* RbMg₄Sb₃ (space group P4/mmm): PBEsol lowest ω_opt(Γ) (< 0 if imaginary) 42.31 cm^-1
* VRu2TiN4 (space group P3m1): PET-OMat-S (machine-learned potential) lowest ω_opt(Γ) (< 0 if imaginary) -115.2 cm^-1